When the (100) facet of rubidium potassium platinum oxide RbK2PtO4 in I-4m2 (9.5 Å thick) is calculated with r2SCAN, the average nearest-neighbor distance is 2.182 Å, the extent of the slab's atomic coordinates along the surface normal is 8.510 Å and the shortest interatomic distance d_min is 1.838 Å.
When In4SiGeS2Te4 in Amm2 is calculated with PBEsol, the ρ_calc is 6.120 g/cm3, the average nearest-neighbor distance is 2.752 Å, the a is 5.911 Å, the lattice constant b is 5.906 Å, the cell length c is 17.63 Å and the mean Ge NN distance is 2.517 Å.
We ran WC on the (100) surface of GaAl4PSb4 in Imm2 (8.5 Å film) and found that its EA is 3.99 eV.
We ran PBEsol on an intermetallic HfZrMoZn(110) slab in F-43m (7.0 Å thick) and found that its surface energy is 2.00 J/m².
We ran HSE06 on the (101) surface of TlSe-type TlInTe2 in I4/mcm (10.8 Å film) and found that its EA is 3.87 eV.
We ran r2SCAN on C-site S in Hf4TiC2N3 in Immm (1 out of 6) and found that its a is 3.232 Å, its lattice constant b is 4.574 Å, its cell length c is 16.12 Å, its mean distance between the dopant and its 6 nearest neighbours is 2.463 Å and its ΔV/V (per-atom volumes) is 2.753 %.
When a free-standing 2D crystal of TaSn3S2Se6 in P2/m (1 layer thick) is calculated with LDA (remark: doubtful: it includes the strain energy of another functional's geometry), the formation energy from the elements is -0.42 eV atom⁻¹.
Experiment gives TiO2 (phase not stated) a band gap of 3.03 eV (0 K, direct). When ramsdellite TiO2 in Pnma is calculated with rMS-RPBEl, the calculated maximum gap around the Fermi energy is 2.901 eV and the calculated occupied-unoccupied gap is 2.901 eV.
We ran PBEsol on Ba3Sr3Bi2SbCl3 in Cm and found that its bulk modulus K is 21 GPa.
We ran PBEsol on intermetallic TiAgAl2 in I-4m2 and found that its min. optical phonon freq. at Γ (imag. as negative) is 156.2 cm^-1.
When Mo2Se3Te in Pm is calculated with LDA, the electronic DOS in a window of about ±0.2 eV centered on the Fermi energy is 0.266 states/eV per atom.
We ran PBEsol on an intermetallic Mn2Hg5(100) slab in P4/mbm (9.7 Å thick) and found that its electronic DOS in a window of about ±0.2 eV centered on the Fermi energy is 0.632 states/eV per atom, its near-EF spin polarization is -43.34 % and its max. atomic spin moment ms is 3.967 Bohr magnetons.